Calculated properties

[rev-vdW-DF2] the reaction CH3* → CH2* + H* on Ir(111): C-H separation at the saddle point for the dissociating bond = 1.51 angstrom, imaginary frequency of the transition state (magnitude, rigid slab) = 729 1/cm, net adsorbate charge at the transition state from Bader analysis = -0.11 e, ZPVE correction to the forward barrier height = -0.11 eV
[rev-vdW-DF2] CH₃CH(CH₂)OH(a) → CH₃C(CH₂)OH(a) + H(a) on the Ru(0001) facet: C-H separation at the saddle point for the dissociating bond = 1.37 angstrom, imaginary frequency of the transition state (magnitude, rigid slab) = 387 1/cm, net adsorbate charge at the transition state from Bader analysis = -0.24 e, ZPVE correction to the forward barrier height = -0.16 eV
[rev-vdW-DF2] CHCCH(a) → CHCC(a) + H(a) on the Mo(321) facet: C-H separation at the saddle point for the dissociating bond = 1.54 angstrom, imaginary frequency of the transition state (magnitude, rigid slab) = 1016 1/cm, net adsorbate charge at the transition state from Bader analysis = -1.65 e, ZPVE correction to the forward barrier height = -0.13 eV
[rev-vdW-DF2] Rh(CH₂CHCHCH₂)(a) → Rh(CH₂CHCCH₂)(a) + H(a) on the Rh(211) facet: C-H separation at the saddle point for the dissociating bond = 1.65 angstrom, imaginary frequency of the transition state (magnitude, rigid slab) = 783 1/cm, net adsorbate charge at the transition state from Bader analysis = -0.11 e, ZPVE correction to the forward barrier height = -0.14 eV